Calculated properties

formula  theory  remark  static relative permittivity ε_r
amorphous Hf0.82Mg0.1Ti0.08O1.9  DFT-r2SCAN  a learned potential made the glass  19.4